Compound & System & Method & Remark & Result \\
\hline
amorphous InGaZnO4 quenched at 270 K/ps & O atom (neighbours Zn at 1.91 Å (which has 4 O), In at 2.11 Å (5 O), In at 2.15 Å (3 O); 3.48 Å from the defect) at an O vacancy with one H 4.0 Å away (charge -1; as H on metal; the missing O was bonded to 2 In and 1 Ga; the metals nearest to the vacant site are Zn at 1.7 Å, In at 2.0 Å, In at 2.5 Å, Zn at 3.0 Å and Ga at 3.5 Å) & r²SCAN ΔSCF & not checked against measurements; a learned potential made the glass; it may ionize in a larger cell; metals trap two of the electrons, and in HSE06 such forms are almost never as stable as charge +1; without the cell's charged background, about 0.2 eV higher per unit of positive charge & core-level O 1s binding-energy shift (relative to its element's mean in the defect-free film) -1.43 eV \\
bare amorphous Al2O3 substrate & O atom (bonded to H and C, and to Al of the surface) of intact adsorbed MeOH, θ = 0.90 nm⁻² & PBEsol ΔSCF on r²SCAN+rVV10 geometries & not checked against measurements; one small patch, and a learned potential made the glass; at best metastable, as a reacted form is lower & core-level O 1s binding-energy shift (relative to O bonded to H and C in gaseous MeOH) 1.79 eV \\
SiO2 on relaxed Si0.75Ge0.25(001) & O atom (bonded to 2 Si at 1.59 to 1.66 Å with an angle of 132°; 3.4 Å from the defect's centre; 1.3 Å into the amorphous SiO2 from the interface) at a Ge dangling bond (backed by three Si) (charge -1; 0.4 Å into the Si0.75Ge0.25 from the interface) in a stack & r²SCAN ΔSCF on HSE06 geometries & atoms' shifts narrowly missed their lab check; one small model of the interface; the alloy is an ordered stand-in & core-level O 1s binding-energy shift (relative to the same atom without the defect) -0.75 eV \\
amorphous Si3N4 with 4.3 NH2 and 4.3 NH per nm² & O atom (in a molecule with no bond to the surface; bonded to H and C; donating an H bond to N) of intact adsorbed iPrOH, coverage 0.86 per nm² & PBEsol ΔSCF on r²SCAN+rVV10 geometries & not checked against measurements; one small patch, and a learned potential made the glass; the surface is metastable, as it has a lower form & core-level O 1s binding-energy shift (relative to O bonded to H and C in gaseous iPrOH) -2.35 eV \\
amorphous Ga-Zn oxide (Ga:Zn = 1:5) & O atom (neighbours Zn at 1.84 Å (which has 4 O), Zn at 1.88 Å (4 O), Zn at 1.89 Å (4 O); 3.46 Å from the defect) at an O vacancy holding one H (charge -1; as H on metal; the missing O was bonded to 4 Zn; nearest metals Zn at 1.6 Å, Zn at 1.8 Å, Zn at 2.1 Å, Zn at 2.3 Å and Zn at 3.1 Å) & r²SCAN ΔSCF & not checked against measurements; a learned potential made the glass; it may ionize in a larger cell; metals trap two of the electrons, and in HSE06 such forms are almost never as stable as charge +1; without the cell's charged background, about 0.2 eV higher per unit of positive charge & core-level O 1s binding-energy shift (relative to its element's mean in the defect-free film) -0.73 eV \\
a-In–Ga–Zn–O with cation ratio In:Ga:Zn = 3:1:2 & O atom (neighbours Ga at 1.92 Å (which has 5 O), Zn at 2.07 Å (4 O), In at 2.12 Å (4 O), Zn at 2.25 Å (5 O); 3.31 Å from the defect) at an O vacancy (charge 0; the missing O was bonded to 3 In; nearest metals In at 1.9 Å, In at 1.9 Å, In at 2.3 Å, Zn at 3.5 Å and Zn at 3.5 Å) & r²SCAN ΔSCF & not checked against measurements; a learned potential made the glass & core-level O 1s binding-energy shift (relative to its element's mean in the defect-free film) 0.41 eV \\
a-In–Ga–Zn–O with cation ratio In:Ga:Zn = 1:4:1 & O atom (neighbours Ga at 1.84 Å (which has 4 O), Zn at 1.88 Å (4 O), Ga at 1.93 Å (5 O)), defect-free, melt-quenched sample 4 & LAK ΔSCF on r²SCAN geometries & not checked against measurements; a learned potential made the glass & core-level O 1s binding-energy shift (relative to its element's mean in the defect-free film) -0.15 eV \\
α-cristobalite SiO2(101) with 4.9 single silanols per nm² & O atom (in Cl3HMoO2; bonded to H, O and Mo; donating an H bond to O) of the adsorbed product of the step O-MoCl4* + H2O2 → O-MoCl3(OOH)* + HCl (earlier: MoCl5 binds at O-H and loses Cl as HCl), coverage 0.61 per nm² & r²SCAN ΔSCF on r²SCAN+rVV10 geometries & not checked against measurements; the product may have lower forms; less sure, as electrons probably drifted into a level that the hole pulls down & core-level O 1s binding-energy shift (relative to O bonded to H and O in gaseous H2O2) -0.61 eV; final-state (screening) part of the O 1s shift (relative to O bonded to H and O in gaseous H2O2) -2.56 eV \\
a-InZnO (In:Zn = 2:1) & O atom (of a hydroxyl; neighbours In at 2.23 Å (which has 5 O), In at 2.25 Å (5 O), In at 2.29 Å (6 O); H at 0.993 Å; 0.99 Å from the defect) at interstitial H (charge +1; as a hydroxyl; nearest metals Zn at 2.3 Å, In at 2.6 Å, In at 2.7 Å, In at 2.8 Å and In at 3.0 Å) & LAK ΔSCF on r²SCAN geometries & a learned potential made the glass; without the cell's charged background, about 0.2 eV higher per unit of positive charge & core-level O 1s binding-energy shift (relative to its element's mean in the defect-free film) 1.47 eV \\
bare GaAs(110) & O atom (bonded to O, and to As of the surface) of intact adsorbed O2, coverage 0.74 per nm² & PBEsol ΔSCF on r²SCAN+rVV10 geometries & not checked against measurements; a bond of the surface opens; less sure, as electrons probably drifted into a level that the hole pulls down & core-level O 1s binding-energy shift (relative to O bonded to 2 H in gaseous H2O) -3.20 eV \\
a-GaZnO (Ga:Zn = 1:2) & O atom (neighbours Ga at 1.85 Å (which has 4 O), Zn at 2.02 Å (4 O), Zn at 2.07 Å (4 O), Zn at 2.15 Å (5 O)), defect-free, melt-quenched sample 3 & HSE06 ΔSCF on r²SCAN geometries & not checked against measurements; a learned potential made the glass & core-level O 1s binding-energy shift (relative to its element's mean in the defect-free film) 0.11 eV \\
a-InGaO (In:Ga = 1:2) & O atom (of a hydroxyl; neighbours Ga at 1.90 Å (which has 4 O), Ga at 1.95 Å (5 O); H at 1.002 Å; 1.0 Å from the defect) at interstitial H (charge +1; as a hydroxyl; nearest metals Ga at 2.2 Å, Ga at 2.4 Å, Ga at 2.5 Å, In at 2.9 Å and Ga at 3.3 Å) & r²SCAN ΔSCF & a learned potential made the glass; without the cell's charged background, about 0.2 eV higher per unit of positive charge & core-level O 1s binding-energy shift (relative to its element's mean in the defect-free film) 1.45 eV \\
bare (0001)-oriented ruthenium surface & O atom (bonded to C and Hf, and to Ru of the surface; one of 3 alike) of intact adsorbed Hf(OtBu)4, θ = 0.63 nm⁻² & PBEsol ΔSCF on r²SCAN+rVV10 geometries & not checked against measurements & core-level O 1s binding-energy shift (relative to O bonded to C and Hf in gaseous Hf(OtBu)4, after adding the adsorbate-free surface's work function) -0.16 eV \\
amorphous form of In2O3 & O atom (neighbours In at 2.11 Å (which has 5 O), In at 2.18 Å (5 O), In at 2.27 Å (6 O), In at 2.27 Å (6 O); 2.71 Å from the defect) at an O vacancy (charge 0; the missing O was bonded to 4 In; nearest metals In at 2.0 Å, In at 2.1 Å, In at 2.3 Å, In at 2.8 Å and In at 3.4 Å) & HSE06 ΔSCF on r²SCAN geometries & not checked against measurements; a learned potential made the glass; the structure isn't a minimum in HSE06; it may ionize in a larger cell & core-level O 1s binding-energy shift (relative to its element's mean in the defect-free film) 0.26 eV \\
Ge(001)–HfO2 interface & O atom (bonded to 1 Ge at 1.75 Å and 1 Hf at 2.10 Å with an angle of 155°; 3.2 Å from the defect's centre; 0.6 Å into the amorphous HfO2 from the interface) at a Ge dangling bond (backed by three Ge) with added F (charge 0; 0.1 Å into the amorphous HfO2 from the interface) in a stack & r²SCAN ΔSCF on HSE06 geometries & atoms' shifts narrowly missed their lab check; one small model of the interface; includes a wider rearrangement of the stack; atoms move off their sites & core-level O 1s binding-energy shift (relative to the mean line inside the amorphous HfO2 without the defect) -0.47 eV \\
a-InGaO (In:Ga = 1:5) & O atom (neighbours Ga at 1.89 Å (which has 5 O), Ga at 1.95 Å (6 O), Ga at 2.02 Å (5 O)), defect-free, melt-quenched sample 8 & r²SCAN ΔSCF & not checked against measurements; a learned potential made the glass & core-level O 1s binding-energy shift (relative to its element's mean in the defect-free film) -0.31 eV \\
a-Al2O3 on a-InGa3Zn2O8 & O atom (bonded to 1 H at 0.96 Å, 1 Al at 1.88 Å and 1 Ga at 1.97 Å; bonded to the added H; 0.4 Å into the amorphous Al2O3 from the interface) at an O vacancy with added 2 H (charge +2; 0.9 Å into the amorphous InGa3Zn2O8 from the interface) in a stack & r²SCAN ΔSCF on HSE06 geometries & atoms' shifts narrowly missed their lab check; one small model of the interface; includes a wider rearrangement of the stack & core-level O 1s binding-energy shift (relative to the mean line inside the amorphous Al2O3 without the defect) 0.72 eV \\
a-In–Ga–Zn–O with cation ratio In:Ga:Zn = 1:3:2 & O atom (neighbours Ga at 1.87 Å (which has 4 O), Ga at 2.05 Å (3 O), In at 2.23 Å (6 O), In at 2.23 Å (6 O); 3.35 Å from the defect) at an O vacancy holding one H (charge -1; as H on metal; the missing O was bonded to 2 Ga and 1 Zn; nearest metals Ga at 1.6 Å, Zn at 1.7 Å, Ga at 1.9 Å, Ga at 2.9 Å and Zn at 3.4 Å) & LAK ΔSCF on r²SCAN geometries & not checked against measurements; a learned potential made the glass; it may ionize in a larger cell; metals trap two of the electrons, and in HSE06 such forms are almost never as stable as charge +1; without the cell's charged background, about 0.2 eV higher per unit of positive charge & core-level O 1s binding-energy shift (relative to its element's mean in the defect-free film) -0.38 eV \\
monoclinic hafnium oxide & F-Sr pair (F_i–Sr_Hf), charge -3, atom: O with 3 Hf at 1.97 to 2.85 Å, 1 O at 2.39 Å, 1 F at 2.41 Å and 1 Sr at 2.41 Å, 2.4 Å from the defect & HSE06 ΔSCF on r²SCAN geometries & such values missed their lab check & core-level O 1s binding-energy shift (relative to the same site in the perfect crystal) -1.53 eV; core-level O 1s binding-energy shift (relative to the mean over O's sites in the perfect crystal) -1.79 eV \\
a-InZnO (In:Zn = 1:5) & O atom (neighbours Zn at 1.99 Å (which has 4 O), Zn at 2.00 Å (4 O), In at 2.09 Å (4 O), In at 2.23 Å (5 O); 2.73 Å from the defect) at interstitial H (charge -1; as H on metal; nearest metals In at 1.8 Å, Zn at 2.7 Å, In at 2.8 Å, Zn at 2.9 Å and Zn at 2.9 Å) & HSE06 ΔSCF on r²SCAN geometries & not checked against measurements; a learned potential made the glass; usually not the lowest form at this charge; includes a lasting rearrangement of the glass; without the cell's charged background, about 0.2 eV higher per unit of positive charge & core-level O 1s binding-energy shift (relative to its element's mean in the defect-free film) 0.40 eV \\
a-In–Ga–Zn–O with cation ratio In:Ga:Zn = 3:2:1 & O atom (of a hydroxyl; neighbours Ga at 1.82 Å (which has 4 O), In at 2.20 Å (4 O); H at 0.979 Å; 0.98 Å from the defect) at interstitial H (charge -1; as a hydroxyl; nearest metals Ga at 2.4 Å, In at 2.8 Å, In at 3.0 Å, In at 3.2 Å and Ga at 3.2 Å) & r²SCAN ΔSCF & a learned potential made the glass; it may ionize in a larger cell; metals trap two of the electrons, and in HSE06 such forms are almost never as stable as charge +1; includes a lasting rearrangement of the glass; without the cell's charged background, about 0.2 eV higher per unit of positive charge & core-level O 1s binding-energy shift (relative to its element's mean in the defect-free film) 0.95 eV \\
SiO2 on Si(001) (model 3) & O atom (bonded to 2 Si at 1.61 to 1.65 Å with an angle of 162°; 4.6 Å from the defect's centre; 0.6 Å into the amorphous SiO2 from the interface) at a Si vacancy with added H (charge +1; 3.1 Å into the Si from the interface) in a stack & PBEsol ΔSCF on HSE06 geometries & atoms' shifts narrowly missed their lab check; one small model of the interface; atoms move off their sites & core-level O 1s binding-energy shift (relative to the same atom without the defect) 0.91 eV; initial-state part of the O 1s shift (relative to the same atom without the defect) 0.84 eV; final-state (screening) part of the O 1s shift (relative to the same atom without the defect) 0.07 eV \\
La-doped HfO2/SiO2 bilayer on the Si(001) substrate & O atom (bonded to 2 Hf at 2.00 to 2.01 Å and 1 La at 2.32 Å; 4.9 Å from the defect's centre; 2.3 Å into the amorphous HfO2 from the SiO2/HfO2 interface nearest the channel's upper face) at an O vacancy with added H (charge +1; at the SiO2/HfO2 interface nearest the channel's upper face) in a stack & r²SCAN ΔSCF on HSE06 geometries & atoms' shifts narrowly missed their lab check; one small model of the interface; includes a wider rearrangement of the stack; atoms move off their sites & core-level O 1s binding-energy shift (relative to the same atom without the defect) 0.06 eV \\
orthorhombic Hf0.5Zr0.5O2(100) on amorphous SiO2 & O atom (bonded to 1 Si at 1.60 Å and 1 Hf at 2.00 Å with an angle of 127°; 2.9 Å from the defect's centre; 1.2 Å into the amorphous SiO2 from the interface) at an O vacancy with added N (charge -1; 0.8 Å into the orthorhombic Hf0.5Zr0.5O2 from the interface) in a stack & PBEsol ΔSCF on HSE06 geometries & atoms' shifts narrowly missed their lab check; one small model of the interface; the alloy is an ordered stand-in & core-level O 1s binding-energy shift (relative to the same atom without the defect) -0.26 eV; initial-state part of the O 1s shift (relative to the same atom without the defect) -0.26 eV; final-state (screening) part of the O 1s shift (relative to the same atom without the defect) 0.00 eV \\
monoclinic HfO2(001) on amorphous SiO2 & O atom (bonded to 1 Si at 1.80 Å and 2 Hf at 2.03 to 2.12 Å; 3.4 Å from the defect's centre; at the interface) at an O vacancy (charge -2; 3.4 Å into the monoclinic HfO2 from the interface) in a stack & HSE06 ΔSCF & atoms' shifts narrowly missed their lab check; one small model of the interface & core-level O 1s binding-energy shift (relative to the mean line inside the monoclinic HfO2 without the defect) -0.82 eV \\
ZrO2(001) (monoclinic, clean surface) & O atom (in ClMoO2; bonded to Mo, and to Zr of the surface; O-Mo 1.78 Å, O-surface Zr 2.14 Å) of reacted MoO2Cl2 (split into ClMoO2 (on O and Zr) and Cl (on Zr)), θ = 0.93 nm⁻² & HSE06 ΔSCF on r²SCAN+rVV10 geometries & not checked against measurements; the surface is metastable, as it has a lower form; other products may be lower & core-level O 1s binding-energy shift (relative to O bonded to Mo in gaseous MoO2Cl2) -1.65 eV \\
a-GaZnO (Ga:Zn = 5:1) & O atom (neighbours Ga at 1.86 Å (which has 4 O), Ga at 1.89 Å (4 O), Ga at 1.93 Å (5 O); 2.45 Å from the defect) at interstitial H (charge -1; as H on metal; nearest metals Ga at 1.7 Å, Ga at 1.8 Å, Ga at 2.8 Å, Ga at 3.0 Å and Ga at 3.6 Å) & r²SCAN ΔSCF & not checked against measurements; a learned potential made the glass; usually not the lowest form at this charge; includes a lasting rearrangement of the glass; without the cell's charged background, about 0.2 eV higher per unit of positive charge & core-level O 1s binding-energy shift (relative to its element's mean in the defect-free film) -0.38 eV \\
Hf0.5Zr0.5O2/SiO2 on Si(001) & O atom (bonded to 2 Si at 1.59 to 1.67 Å with an angle of 138°; 1.6 Å from the defect's centre; 0.1 Å into the Si from the Si/SiO2 interface at the channel's lower face) at a Si dangling bond (backed by two Si and one O) (charge +1; 1.0 Å into the Si from the Si/SiO2 interface at the channel's lower face) in a stack & HSE06 ΔSCF & atoms' shifts narrowly missed their lab check; one small model of the interface; includes this model's interface dipole & core-level O 1s binding-energy shift (relative to the mean line inside the amorphous SiO2 on the channel's upper face without the defect) -0.49 eV \\
amorphous HfO2 on amorphous InGa3Zn2O8 & O atom (bonded to 2 Ga at 1.80 to 1.91 Å and 1 Zn at 1.95 Å; 2.7 Å from the defect's centre; 5.6 Å into the amorphous InGa3Zn2O8 from the other interface) at an O vacancy with added N (charge 0; spin moment 1 μB; 6.4 Å into the amorphous InGa3Zn2O8 from the interface) in a stack & HSE06 ΔSCF & atoms' shifts narrowly missed their lab check; one small model of the interface; the mean of any spin-split line & core-level O 1s binding-energy shift (relative to the mean line inside the amorphous InGa3Zn2O8 without the defect) -0.05 eV \\
amorphous In-Ga-Zn oxide (In:Ga:Zn = 3:1:1) & O atom (neighbours Ga at 1.88 Å (which has 3 O), In at 2.07 Å (5 O), In at 2.10 Å (6 O); 2.94 Å from the defect) at an O vacancy (charge 0; the missing O was bonded to 2 In, 1 Ga and 1 Zn; nearest metals Ga at 1.4 Å, In at 2.0 Å, In at 2.2 Å, Zn at 2.6 Å and Ga at 3.2 Å) & r²SCAN ΔSCF & not checked against measurements; a learned potential made the glass; it may ionize in a larger cell & core-level O 1s binding-energy shift (relative to its element's mean in the defect-free film) -0.37 eV \\
amorphous Al2O3 on amorphous SiO2 & O atom (bonded to 3 Al at 1.78 to 1.80 Å; 2.3 Å from the defect's centre; 2.8 Å into the amorphous Al2O3 from the interface) at an O vacancy (charge +1; spin moment 1 μB; 2.6 Å into the amorphous Al2O3 from the interface) in a stack & HSE06 ΔSCF & atoms' shifts narrowly missed their lab check; one small model of the interface; the mean of any spin-split line; not converged with the cell's size & core-level O 1s binding-energy shift (relative to the mean line inside the amorphous Al2O3 without the defect) 1.32 eV \\
amorphous ZrO2 on amorphous Al2O3 & O atom (bonded to 3 Zr at 2.00 to 2.14 Å; 2.8 Å from the defect's centre; 4.2 Å into the amorphous ZrO2 from the interface) at an O vacancy (charge 0; 5.6 Å into the amorphous ZrO2 from the interface) in a stack & PBEsol ΔSCF on HSE06 geometries & atoms' shifts narrowly missed their lab check; one small model of the interface & core-level O 1s binding-energy shift (relative to the mean line inside the amorphous ZrO2 without the defect) -0.32 eV; initial-state part of the O 1s shift (relative to the mean line inside the amorphous ZrO2 without the defect) -0.26 eV; final-state (screening) part of the O 1s shift (relative to the mean line inside the amorphous ZrO2 without the defect) -0.06 eV \\